First-principles data

RPA, on RPBE's structures predicts that the (011) surface of SrCu6In6 (Immm) (remark: relaxed again to a volume 8% larger than its try's) has an adsorption energy of CO in the RPA of -0.64 eV. the study of adsorption in the RPA (on RPBE's orbitals and r2SCAN+rVV10's structures) gives the (201) surface plane of HfMg₂S₄ (Cmmm) (sites: 1) an adsorption energy of CO in the RPA of -0.42 eV. RPA, on RPBE's structures gives the (001) surface plane of Al₂Ru₂Sc (I4/mmm) (sites: 2) an adsorption energy of CO in the RPA of -0.58 eV. RPA, on RPBE's structures predicts that the (0001) surface of Zr2Ta2C3 (R-3m) (sites: 2) has an adsorption energy of CO in the RPA of -2.21 eV. RPA, on RPBE's structures gives the (111) surface plane of GaPtSi (F-43m) (sites: 2) an adsorption energy of CO in the RPA of -0.18 eV. the study of adsorption in the RPA (on RPBE's orbitals and r2SCAN's structures) gives the (11-20) surface of NaCuSe (P63/mmc) (sites: 1) an adsorption energy of CO in the RPA of -0.60 eV. RPA, on RPBE's structures gives the (110) surface of Pt3Ag (Cmmm) an adsorption energy of CO in the RPA of -1.58 eV.